Simulation summary

HSE06 predicts that V_O with 2 N substituting for 2 adjacent O, near the amorphous Al₂O₃/amorphous In₃GaZn₂O₈ interface (in the amorphous In₃GaZn₂O₈, 0.4 Å away from interface 1) (remark: one site in one model; shallow levels aren't counted; involves a charge at which two N have bonded as N2 or its anion; includes a wider rearrangement of the stack) has a stable defect charge at EF − EV = 0, with EV that of a-In₃GaZn₂O₈ of 6 e.
r2SCAN gives Ga on Hf's site near the interface of amorphous HfO2 on amorphous In3GaZn2O8 (2.0 Å into the amorphous HfO2 from interface 2, at a site bonded to 7 O) (remark: one site in one model; shallow levels aren't counted) a stable defect charge at EF − EV = 0, with EV that of a-In₃GaZn₂O₈ of 1 e and a q at EF = E_CBM of amorphous In₃GaZn₂O₈ of -1 e.